Computed values

crystal, space group, system, method, remark, result
CH3 adsorbed on Al/Ni-terminated NiAl(110), -, -, optB88-vdW//rev-vdW-DF2, the same calculation in rev-vdW-DF2 missed its lab check on binding energies, harmonic Gibbs free energy of adsorption at 10 Pa and 200 °C -0.36 eV; harmonic Gibbs free energy of adsorption at 10 Pa and 300 °C -0.12 eV; harmonic Gibbs free energy of adsorption at 10 Pa and 400 °C 0.12 eV
the gas-phase reaction SiPh(OMe)3 → SiHPh(OMe)2 + HCHO, -, -, r²SCAN-D4//PBE0-D3(BJ), not checked against measurements, one-step enthalpic barrier at 298 K 289.7 kJ/mol
"hydroxylated m-ZrO2(-111), bridging OH coverage 4.5 nm⁻²", -, "reaction O-H* + Zr(NMe2)4 → O-Zr(NMe2)3* + HNMe2 (Zr(NMe2)4 = tetrakis(dimethylamido)zirconium) at a full inhibitor layer of bis(dimethylamino)dimethylsilane (bound by SiMe2(NMe2)2 + H* → SiC4H12N* + C2H7N; 2.3 per nm²), less one molecule per cell,, lateral cell area 1.33 nm², under 10 Pa of gas", transition-state theory on rev-vdW-DF2//r²SCAN+rVV10, not checked against measurements; with estimated vibrations, Arrhenius activation energy of the reaction from the adsorbed state at 250 °C 0.47 eV; log10 of the forward rate constant from the adsorbed state (s⁻¹) at 250 °C 8.6; log10(k_rev/s⁻¹) at 250 °C 8.3; log10 of the probability of reaction per gas-surface collision at 250 °C -2.5
isolated system of one neutral sodium atom and one neutral barium atom, -, "state: lowest found, energy reference: free atoms", scalar-relativistic MP2, not checked against measurements, two-body interaction energy at 0.5 Å separation 1157.4 eV; two-body interaction energy at 0.6 Å separation 687.2 eV; two-body interaction energy at 0.7 Å separation 422.7 eV; two-body interaction energy at 0.8 Å separation 261.3 eV; two-body interaction energy at 0.9 Å separation 166.1 eV; two-body interaction energy at 1 Å separation 110.3 eV
the fourth transition state in the aqueous cleavage of the Si-O bond of Si(OH)2-O in the ring Si(OH)2O(Si(OH)2O)3 (a cluster model of SiO2) by HF2⁻, -, "3 further explicit waters, etchant at 1 mol/L, associative path; at this point: Si-O breaks", B3LYP-D4/C-PCM, -, length of the Si–O bond to the leaving group 2.200 Å; absolute value of the imaginary frequency 102 cm-1
ZnO, -, "V_O defect, net spin moment: 0 μB for charge +2, 1 μB for charge +1", HSE, one charge is never the lowest (negative U), (1+/2+) CTL above the VBM 1.91 eV; (1+/2+) CTL below the CBM 0.63 eV
otherwise H-covered Si(110), -, "reaction InCl3(g) → InCl2* + Cl* (dissociative adsorption) at two bonded surface atoms (bare Si and bare Si), 1.25 nm² cell", HSE06-D3(BJ)//r²SCAN+rVV10 with a CCSD(T) cluster correction, not checked against measurements, energy of the product relative to the separated reactants -3.17 eV
gaseous WHCl4, -, name: tetrachlorohydridotungsten, ωB97X-D3(BJ), -, W–H separation 1.673 Å; minimum W–Cl distance between central atom and ligand 2.214 Å; longest W(center)–Cl(ligand) distance 2.276 Å; smallest Cl–W–Cl bond angle 92 degrees; largest Cl–W–Cl bond angle 151 degrees; narrowest Cl–W–H angle 77 degrees
GaN, -, "(H_i + V_Ga) complex, charge +1, spin 3/2, about Cs symmetry, nucleus: N with 4 Ga at 1.94 to 1.96 Å, 2.99 Å from the atom with the most spin, mean of 4 alike", HSE, a state with opposed spins is lower; the ground state is unsure, smallest-magnitude principal value of the ¹⁴N hyperfine tensor 0.63 MHz; ¹⁴N A-tensor eigenvalue of intermediate magnitude 0.65 MHz; ¹⁴N HFC tensor principal value of greatest magnitude 3.13 MHz; core-polarization contribution to the ¹⁴N isotropic hyperfine coupling constant -0.78 MHz
interstitial N at the (101)[010] symmetric tilt grain boundary in θ-CuAl2, -, one solute atom per 0.92 nm², r²SCAN, not checked against measurements; a lower structure of the clean boundary exists, most negative segregation energy from an interstitial site in bulk CuAl2 (negative if segregation is favoured) -0.52 eV
SiC, P63mc, "Ge on Si's site at the triple Shockley stacking fault (5,3) on (0001), 4H polytype, Zhdanov numbers counted towards the Si face, charge 0, relative to its hexagonal site in the bulk", r²SCAN (VASP), not checked against measurements, "relative energy of the site in a cubic-stacked layer 0.9 Å from the fault centre towards the anion-terminated face 0.021 eV; E_site at d = 1.6 Å from the fault center (cation-face side, hexagonal layer) 0.000 eV; relative energy of the site in a cubic-stacked layer 3.5 Å from the fault centre towards the anion-terminated face 0.018 eV; segregation energy in a cubic-stacked layer 4.1 Å from the fault centre towards the cation face 0.031 eV; relative energy of the site in a cubic-stacked layer 13.5 Å from the fault centre towards the anion-terminated face 0.034 eV"
Al2O3-covered GaN(0001), -, Al atom (bonded to 3 O at 1.78 to 1.82 Å and 1 Al at 2.58 Å; 1.8 Å from the defect's centre; 1.9 Å into the amorphous Al2O3 from the interface at the Ga face (0001) of GaN) at an O vacancy (charge 0; 2.7 Å into the amorphous Al2O3 from the interface at the Ga face (0001) of GaN) in a stack, r²SCAN ΔSCF on HSE06 geometries, atoms' shifts narrowly missed their lab check; one small model of the interface; the glass has partly ordered; the frozen core made Al's shifts 12% off in test molecules, Al 2p CLS vs. mean BE inside defect-free a-Al2O3 -1.54 eV
α-quartz SiO2(0001) with 9.7 geminal silanols per nm², -, "etch step (*O)SiF3 + HCl(g) + H2O(g) → *OH + H2O(g) + SiClF3(g) (HCl breaking the last Si-O back bond, with H2O as the proton's relay; once the site has reacted with 1 HF), 1.44 nm² cell", rev-vdW-DF2//r²SCAN+rVV10, r2SCAN+rVV10 missed its lab check on barriers; a proton is already shared or passed in the adsorbed state, Ea (from the adsorbed state) 1.27 eV
a-InGaZnO4 model prepared by cooling at 3 K/ps, -, "O atom (bonded to 1 Ga and 2 Zn at 1.81 to 2.04 Å), defect-free, melt-quenched sample 5", r²SCAN, such values missed their lab check; a learned potential made the glass, ¹⁷O QCC (C_Q) 4.36 MHz; EFG tensor asymmetry 0.25
a-Si4O5N2, -, "reaction Si-N + HF → Si-F + H-N of one molecule with one Si-N bond, single site chosen for a low-energy transition state: bond length 1.62 Å, Si under attack with 3 N and 1 O neighbors, departing N with 2 Si neighbors and a bond angle of 142°", PBE0-D3(BJ) on r²SCAN+rVV10 geometries, a learned potential made the glass, theoretical Eg(Γ) before the molecule arrives 5.80 eV; theoretical zone-centre energy gap of the cell before the neighbouring molecule reacts 6.18 eV
the aqueous equilibrium [Ga(C3H4N2)(H2O)5]³⁺ + C3H4N2 ⇌ [Ga(C3H4N2)2(H2O)4]³⁺ + H2O, -, "ligand, in any protonation state: imidazole", ωB97M-V/C-PCM//B3LYP-D4 with no outer waters, the same calculation in ωB97M-V/SMD missed its lab check, log10 of the association constant at 25 °C 7.8